Calculated properties

When Co-site Ni (Ni_Co) in orthorhombic SrCo₂Ga₃ in Cmcm (1/8 substitution) is calculated with DFT (r2SCAN) (remark: doubtful: a missing or small moment may come from starting with too little spin, or none), the energy of substitution is -0.65 eV.
We ran PET-OMat-S (machine-learned potential) on Si-site P (P_Si) (site 2 of 4) in orthorhombic Ge₃Si₂ in Imm2 (1/20 substitution) and found that its energy of substitution is 0.15 eV.
We ran DFT-PBEsol on Si substituting for As (site 1 of 2) in Ga5N2As2Sb in R3m (1 in 8) and found that its energy of substitution is 0.86 eV.
When As-site P (P_As) in triclinic arsenic(III) telluride in P1̄ (1/14 substitution) is calculated with HSE06+D3(BJ) (remark: doubtful: it includes the strain energy of another functional's geometry), the energy of substitution is 0.40 eV.
When B-site Hg (Hg_B) (site 1 of 2) in triclinic InAl₃B₂As₆ in P1 (1/4 substitution) is calculated with MS1 (remark: doubtful: it includes the strain energy of another functional's geometry), the energy of substitution is -0.85 eV.
When S-site N (N_S) in orthorhombic AgSbS in Pnma (1/8 substitution) is calculated with r2SCAN+rVV10, the energy of substitution is 2.75 eV.
We ran SOGGA on Bi-site Sn (Sn_Bi) in monoclinic CsKPb₂Bi₂ in Cm (1/12 substitution) (remark: doubtful: it includes the strain energy of another functional's geometry) and found that its energy of substitution is 0.10 eV.
We ran DFT-PBEsol on Sr-site Y (Y_Sr) in monoclinic SrSc₂Te₄ in P2₁/m (1/4 substitution) and found that its energy of substitution is 0.30 eV.
We ran DFT-PBEsol on Ni substituting for Pt (site 5 of 6) in Pt6Pd4Si5 in C2 (1 in 12) and found that its energy of substitution is 0.59 eV.
We ran MACE-MPA-0 (machine-learned potential) on Cu-site Co (Co_Cu) in hexagonal SrCuBi in P6₃/mmc (1/8 substitution) and found that its energy of substitution is 0.98 eV.
When Cr substituting for Si in A15 Nb3Si in Pm-3n (1 in 8) is calculated with DFT (r2SCAN), the energy of substitution is 1.80 eV.
We ran PET-OMat-S (machine-learned potential) on As-site Si (Si_As) in orthorhombic Zr₃CAs in Cmcm (1/6 substitution) and found that its energy of substitution is 0.78 eV.